LAK on r²SCAN geometries gives an O atom (bonded to 1 In, 1 Ga and 2 Zn at 1.94 to 2.15 Å) in InGaZnO4 quenched into the amorphous state at 3 K ps⁻¹ (quenched, defect-free, sample ID 3) (remark: such values missed their lab check; a learned potential made the glass) a ¹⁷O quadrupolar coupling constant C_Q of 2.73 MHz. DFT-r2SCAN predicts that an O atom (bonded to 2 In, 1 Ga and 1 Zn at 1.94 to 2.35 Å) in amorphous 2:1:1 indium-gallium-zinc oxide (quenched, defect-free, sample ID 5) (remark: such values missed their lab check; a learned potential made the glass) has a ¹⁷O quadrupolar coupling constant C_Q of -3.98 MHz and an electric field gradient asymmetry parameter of 0.32. DFT-r2SCAN gives an O atom (bonded to 3 In and 1 Ga; 2.49 Å from the defect) at interstitial H (charge -1; as H on metal; nearest metals Zn at 1.6 Å, In at 1.8 Å, In at 3.0 Å, Ga at 3.2 Å and In at 3.2 Å) in amorphous In-Ga-Zn oxide (In:Ga:Zn = 4:1:1) (remark: such values missed their lab check; a learned potential made the glass; usually not the lowest form at this charge) a ¹⁷O quadrupolar coupling constant C_Q of 2.43 MHz and an electric field gradient asymmetry parameter of 0.66. HSE06 on r²SCAN geometries predicts that an O atom (bonded to 3 In and 1 Ga at 2.13 to 2.23 Å) in a-InGaO (In:Ga = 2:1) (quenched, defect-free, sample ID 2) (remark: such values missed their lab check; a learned potential made the glass) has a ¹⁷O quadrupolar coupling constant C_Q of 2.90 MHz. DFT-r2SCAN gives an O atom (bonded to 2 In and 1 Ga at 1.88 to 2.12 Å) in a-InGaO (In:Ga = 1:1) (quenched, defect-free, sample ID 1) (remark: such values missed their lab check; a learned potential made the glass) a ¹⁷O quadrupolar coupling constant C_Q of 5.92 MHz and an electric field gradient asymmetry parameter of 0.39. HSE06 on r²SCAN geometries predicts that an O atom (bonded to 3 In and 1 Ga at 1.98 to 2.25 Å) in amorphous 3:1:1 indium-gallium-zinc oxide (quenched, defect-free, sample ID 1) (remark: such values missed their lab check; a learned potential made the glass) has a ¹⁷O quadrupolar coupling constant C_Q of 2.32 MHz. HSE06 on r²SCAN geometries predicts that an O atom (bonded to 1 In and 3 Zn at 1.97 to 2.14 Å) in amorphous 1:1:2 indium-gallium-zinc oxide (quenched, defect-free, sample ID 6) (remark: such values missed their lab check; a learned potential made the glass; the sign means little, as η is near 1) has a ¹⁷O quadrupolar coupling constant C_Q of 1.53 MHz. HSE06 on r²SCAN geometries predicts that an O atom (bonded to 1 In and 3 Zn; 3.01 Å from the defect) at an O vacancy (charge 0; the missing O was bonded to 1 In and 3 Zn; nearest metals In at 1.7 Å, Zn at 1.8 Å, Zn at 1.9 Å, Zn at 2.3 Å and Zn at 3.4 Å) in amorphous In-Zn oxide (In:Zn = 1:3) (remark: such values missed their lab check; a learned potential made the glass) has a ¹⁷O quadrupolar coupling constant C_Q of -2.53 MHz.